{"compound": "Fe67Co18Nb8P7 glass", "method": "r2SCAN", "remark": "a learned potential made the glass", "density [g/cm³]": 7.785, "mean coordination": 12.5, "mean bond length [Å]": 2.602, "formation energy [eV/atom]": 0.0127}
{"compound": "amorphous In80Hf20 oxide", "method": "r2SCAN+rVV10", "remark": "a learned potential made the glass", "density [g/cm³]": 7.371, "Young's modulus [GPa]": 116, "mean coordination of the cations": 5.75, "mean bond length [Å]": 2.146, "formation energy [eV/atom]": -2.21}
{"compound": "(HfO2)0.582(Al2O3)0.199(La2O3)0.142(Nb2O5)0.078 glass", "method": "r2SCAN+rVV10", "remark": "a learned potential made the glass", "density [g/cm³]": 6.660, "Young's modulus [GPa]": 114, "mean coordination of the cations": 5.96, "mean bond length [Å]": 2.133, "formation energy [eV/atom]": -3.51}
{"compound": "(SnO2)0.726(In2O3)0.117(HfO2)0.156 glass", "method": "r2SCAN+rVV10", "remark": "a learned potential made the glass", "density [g/cm³]": 7.164, "Young's modulus [GPa]": 140, "mean coordination of the cations": 6.00, "mean bond length [Å]": 2.099, "formation energy [eV/atom]": -2.05}
{"compound": "Al0.49La0.29Hf0.13Si0.09O1.447N0.109 glass", "method": "r2SCAN+rVV10", "remark": "a learned potential made the glass", "density [g/cm³]": 5.125, "Young's modulus [GPa]": 105, "mean coordination of the cations": 5.33, "mean bond length [Å]": 2.110, "formation energy [eV/atom]": -3.29}
{"compound": "(SiO2)0.969(La2O3)0.031 glass", "method": "a learned potential", "density [g/cm³]": 2.437, "number density [atoms/nm³]": 65.87, "mean coordination of the cations": 4.109}
{"compound": "(Ta2O5)0.55(ZrO2)0.357(SiO2)0.093 glass", "method": "r2SCAN+rVV10", "remark": "a learned potential made the glass", "density [g/cm³]": 6.843, "Young's modulus [GPa]": 96.4, "mean coordination of the cations": 5.78, "mean bond length [Å]": 1.992, "formation energy [eV/atom]": -3.15}
{"compound": "Ge27Sb40Se33 glass", "method": "r2SCAN+rVV10", "remark": "a learned potential made the glass", "density [g/cm³]": 5.413, "Young's modulus [GPa]": 31.6, "mean coordination": 3.02, "mean bond length [Å]": 2.643, "formation energy [eV/atom]": -0.0221}
{"compound": "(Al2O3)0.312(B2O3)0.288(SiO2)0.4 glass", "method": "r2SCAN+rVV10", "remark": "a learned potential made the glass", "density [g/cm³]": 2.318, "Young's modulus [GPa]": 60.8, "mean coordination of the cations": 3.74, "mean bond length [Å]": 1.619, "formation energy [eV/atom]": -2.85}
{"compound": "(La2O3)0.538(HfO2)0.462 glass", "method": "r2SCAN+rVV10", "remark": "a learned potential made the glass", "density [g/cm³]": 7.109, "Young's modulus [GPa]": 91.9, "mean coordination of the cations": 6.54, "mean bond length [Å]": 2.371, "formation energy [eV/atom]": -3.73}
{"compound": "Ge23As35Se42 glass", "method": "r2SCAN+rVV10", "remark": "a learned potential made the glass", "density [g/cm³]": 4.430, "Young's modulus [GPa]": 20.2, "mean coordination": 2.82, "mean bond length [Å]": 2.433, "formation energy [eV/atom]": -0.0638}
{"compound": "Ni46Fe29Zr16Mo9 glass", "method": "r2SCAN", "remark": "a learned potential made the glass", "density [g/cm³]": 8.327, "mean coordination": 12.3, "mean bond length [Å]": 2.654, "formation energy [eV/atom]": -0.0470}